At the r2SCAN level, C2 In1 S1 Zr4 (11-20) in P-6m2, hexagonal (6.7 Å film) shows an average distance from each atom to its closest neighbor of 2.349 angstrom, a distance between the top and bottom atomic planes of the slab of 5.562 angstrom and a min. internuclear distance of 2.158 angstrom.
At the PBE0 level, neutral V_{P} (site 1 of 2) in Cu3 O8 P2 in R3, rhombohedral (26-atom cell) (remark: not the ground state; doubtful) shows a calculated maximum gap around the Fermi energy of 2.664 eV.
At the r2SCAN level, Co2 La6 Pd1 in P-31m, trigonal shows an atomic volume of 33 Å³/atom.
According to r2SCAN, neutral V_{K} (14-fold site) in As2 Au3 K3 in R-3m, rhombohedral (32-atom cell, from the pure elements) has an E_f of 2.1 eV.
According to PET-OMAD-S (machine-learned potential), F3 In2 (010) in C2/m, monoclinic (8.6 Å film) has a surface energy γ of 0.3 J/m².
According to AM05, C5 Ta2 Zr3 (100) in C2/m, monoclinic (9.3 Å film) (remark: doubtful) has a work function Φ of 4.2 eV.
At the PET-MAD-S 1.6 (machine-learned potential) level, neutral B_{i} in Ti2 W1 in I4/mmm, tetragonal (27-atom cell, Ti-rich) shows an E_f of -0.3 eV.
According to HSE06, Mg1 Se4 Te1 Zn4 (010) in Imm2, orthorhombic (8.2 Å film) has a surface energy γ of 0.3 J/m².
At the PBEsol level, B2NP in P-4m2 shows a bulk elastic modulus of 237 GPa.
According to PBEsol, In3 S6 Sb1 in P21/m, monoclinic has a conduction-band effective mass of 0.36 m0.
According to r2SCAN, La1 Mg1 Pd4 Sc2 in R-3m, rhombohedral has a density of electronic states g(E) within roughly 0.4 eV on either side of the Fermi level of 0.614 states/eV per atom.
Experiment gives ZrSi (Pnma) a formation enthalpy of -37 kcal/mol, or -0.802 eV/atom (FeB type, 298 K). According to r2SCAN+SOC, alpha-ZrSi in Pnma has a ΔH_f of -1.0 eV atom⁻¹.
At the LDA level, Al1 Cu2 Ta1 (110) in P4/mmm, tetragonal (10.1 Å film) shows a density of electronic states g(E) within roughly 0.2 eV on either side of the Fermi level of 0.632 states/eV per atom.
At the r2SCAN level, Ba1 Mg2 Sn2 (100) in P4/nmm, tetragonal (7.3 Å film) shows a surface energy γ of 0.7 J/m².
According to PBEsol, As2 Hf5 P2 Zr1 in Amm2, orthorhombic has a calculated electronic band gap of 0.0 eV.
According to r2SCAN, Ag3 Al1 Ni1 in Cm, monoclinic has a lattice parameter a of 4.891 angstrom, a b-axis lattice constant of 2.848 angstrom, a unit-cell edge length c of 11.26 angstrom, a D_calc of 8.753 g cm⁻³, an average distance from each atom to its closest neighbor of 2.712 angstrom and a mean bond length at the Ag site for 12-fold coordination of 2.815 angstrom.